First-principles data

[ωB97M-V/C-PCM//B3LYP-D4] the aqueous cleavage of the Si-N bond of Si(OH)3-NH2 (a cluster model of silicon nitride) by OH⁻, 2 further explicit waters, etchant at 1 mol/L, associative path (remark: this method missed its lab check): Gibbs free energy of the third intermediate (adduct) relative to the separated reactants at 25 °C = -7.3 kJ/mol, G_rel of the 4th TS (Si–N bond-breaking step, 25 °C, separated reactants as reference) = -8.6 kJ/mol, Gibbs free energy of the product complex relative to the separated reactants at 25 °C = -64.9 kJ/mol
[ωB97M-V/SMD//B3LYP-D4] Ti–O bond cleavage in Ti(OH)F₂-OTi(OH)₃ (a cluster model of TiO₂) by H₃PO₄ in aqueous solution, explicit solvation by 3 further H2O, 1 mol dm⁻³ etchant, mechanism in which the metal first coordinates the new ligand (remark: this method missed its lab check; includes the metal's uptake of water; the metal may hold too few waters; forms with a further bridge, which can be much lower, were left out): Gibbs energy ΔG at 25 °C of the third intermediate referenced to the separated reactants (uncleaved bond, new ligand other than water at the metal centre) = -45.0 kJ/mol, G_rel of the 4th TS (Ti–O bond-breaking step, 25 °C, separated reactants as reference) = -9.3 kJ/mol, Gibbs free energy of the product complex relative to the separated reactants at 25 °C = -28.0 kJ/mol
[ωB97M-V/C-PCM//B3LYP-D4] acid hydrolysis of the Si–N bond in the SiBN cluster model SiF₃-NHBH₂ by aqueous H₃O⁺, explicit solvation by 3 further H2O, 1 mol dm⁻³ etchant, by an associative mechanism (remark: this method missed its lab check; probably too high, as the hydronium must stay beside the bond): Gibbs free energy of the third intermediate (adduct) relative to the separated reactants at 25 °C = 50.0 kJ/mol, ΔG‡ of TS4 measured from the separated reactants at 25 °C (Si–N scission and H transfer) = 89.6 kJ/mol, Gibbs free energy of the product complex relative to the separated reactants at 25 °C = 20.6 kJ/mol
[ωB97M-V/C-PCM//B3LYP-D4] Si–O bond cleavage in SiF₃-OSi(OH)₃ (a cluster model of SiO₂) by H₃PO₄ in aqueous solution, explicit solvation by 4 further H2O, 1 mol dm⁻³ etchant, by an associative mechanism (remark: this method missed its lab check): Gibbs free energy of the third intermediate (adduct) relative to the separated reactants at 25 °C = 27.4 kJ/mol, ΔG(INT4) vs. separated reactants (adduct, 25 °C) = 49.4 kJ/mol, Gibbs free energy of the product complex relative to the separated reactants at 25 °C = 28.8 kJ/mol